PBEsol run on K2AgAuS2 (space group C2/c) finished: magnetization M = 0.00 μ_B/atom